Formula; Method; Remark; Result
amorphous La-Ti-Hf-O (cation ratio La:Ti:Hf = 50:31:19); r²SCAN+rVV10; a learned potential made the glass; "density 6.302 g/cm³; Young's modulus 97.8 GPa; mean coordination of the cations 6.57; mean bond length 2.289 Å; formation energy -3.66 eV/atom"
amorphous gallium-germanium-tellurium-selenium (24 at.% Ga, 34 at.% Ge, 20 at.% Te and 22 at.% Se); r²SCAN with HSE06's shift; "a learned potential made the glass; this method failed a lab check: Tauc gap, between like materials"; calculated Tauc gap 0.830 eV
amorphous Hf-Nb-O (cation ratio Hf:Nb = 61:39); r²SCAN with HSE06's shift; a learned potential made the glass; "calculated Tauc gap 4.21 eV; refractive index at 633 nm 2.143"
amorphous Sn9Ge5Se86; r²SCAN with HSE06's shift; a learned potential made the glass; refractive index at 1550 nm 2.638